DFT results

* Se3Zr [P2_1/m, monoclinic]: rev-vdW-DF2 calculated electronic band gap 0.0 eV [measured: optical gap 1.2 eV (Se3Zr type, optical absorption)]
* GaBP2 [R3m], (11-20) surface, 7.1 Å film: HSE06@PBE calculated electronic band gap 1.5 eV